According to r2SCAN, HfZrTiN3 (C2/m) has a shortest Zr–X distance (X in the first shell) of 2.241 Å and a first-shell Zr bond distance (max.) of 2.291 Å.
According to PBE+D3(BJ), ordered Hf0.5Zr0.5Cl4 (P2) has a shortest Zr–X distance (X in the first shell) of 2.323 Å and a first-shell Zr bond distance (max.) of 2.679 Å.
At the PBE level, ZrTa2N3 (C2/m) shows a shortest Zr–X distance (X in the first shell) of 2.254 Å and a first-shell Zr bond distance (max.) of 2.285 Å.
At the r2SCAN level, HfZrTi4N6 (C2/m) shows a shortest Zr–X distance (X in the first shell) of 2.243 Å and a first-shell Zr bond distance (max.) of 2.245 Å.
According to PBE, Pb2ZrTiO6 (P4mm) (+0.5% uniaxial strain along [110]) (remark: doubtful) has a shortest Zr–X distance (X in the first shell) of 1.960 Å.
At the PBEsol level, HfZr2TiO8 (Pm) shows a shortest Zr–X distance (X in the first shell) of 2.055 Å and a first-shell Zr bond distance (max.) of 2.286 Å.
According to PBEsol, Zr2TaTiSi4 (Pm) has a shortest Zr–X distance (X in the first shell) of 2.668 Å and a first-shell Zr bond distance (max.) of 2.914 Å.
According to PBE+D3(BJ), ZrPtSe4 (P2/m) has a shortest Zr–X distance (X in the first shell) of 2.662 Å and a first-shell Zr bond distance (max.) of 2.683 Å.
According to LDA, ordered Zr0.25Ti0.75O2 (C2/m) has a shortest Zr–X distance (X in the first shell) of 2.060 Å and a first-shell Zr bond distance (max.) of 2.062 Å.
At the PBEsol level, ZrTiSi2 (P21/m) shows a shortest Zr–X distance (X in the first shell) of 2.657 Å and a first-shell Zr bond distance (max.) of 2.827 Å.
At the PBEsol level, zirconium disulfide (ZrS2) (P21/c) shows a shortest Zr–X distance (X in the first shell) of 2.477 Å and a first-shell Zr bond distance (max.) of 2.658 Å.
According to PBE, Zr6Au2Cu (C2/m) has a shortest Zr–X distance (X in the first shell) of 2.936 Å and a first-shell Zr bond distance (max.) of 3.319 Å.
At the PBEsol level, ordered Hf0.625Zr0.375N (Cm) shows a shortest Zr–X distance (X in the first shell) of 2.267 Å and a first-shell Zr bond distance (max.) of 2.300 Å.
According to PBE+D3(BJ), Hf3ZrS5Se3 (Pm) has a shortest Zr–X distance (X in the first shell) of 2.548 Å and a first-shell Zr bond distance (max.) of 2.684 Å.
At the PBE level, ordered Hf0.5Zr0.5Si (P21/m) shows a shortest Zr–X distance (X in the first shell) of 2.727 Å and a first-shell Zr bond distance (max.) of 2.913 Å.
At the r2SCAN level, ordered Zr0.4Ti0.6N (C2/m) shows a shortest Zr–X distance (X in the first shell) of 2.192 Å and a first-shell Zr bond distance (max.) of 2.297 Å.
According to PBE, Hf2Zr4C3N3 (C2/m) has a shortest Zr–X distance (X in the first shell) of 2.297 Å and a first-shell Zr bond distance (max.) of 2.360 Å.
At the PBE level, Pb3Zr2TiO9 (Cm) shows a shortest Zr–X distance (X in the first shell) of 2.022 Å and a first-shell Zr bond distance (max.) of 2.265 Å.
According to PBE+D3(BJ), HfZrS2Se2 (Pm) has a shortest Zr–X distance (X in the first shell) of 2.553 Å and a first-shell Zr bond distance (max.) of 2.691 Å.
According to PBEsol, LuZr (Cm) has a shortest Zr–X distance (X in the first shell) of 3.129 Å and a first-shell Zr bond distance (max.) of 3.380 Å.
At the PBE level, ZrTi2GeO8 (P2) shows a shortest Zr–X distance (X in the first shell) of 2.050 Å and a first-shell Zr bond distance (max.) of 2.135 Å.
At the PBE level, ordered Hf0.5Zr0.5Se2 (Pc) shows a shortest Zr–X distance (X in the first shell) of 2.606 Å and a first-shell Zr bond distance (max.) of 2.860 Å.
According to PBE, Zr3Ti2N5 (C2/m) has a shortest Zr–X distance (X in the first shell) of 2.218 Å and a first-shell Zr bond distance (max.) of 2.303 Å.
According to r2SCAN, ZrSnO4 (C2) has a shortest Zr–X distance (X in the first shell) of 1.952 Å and a first-shell Zr bond distance (max.) of 1.960 Å.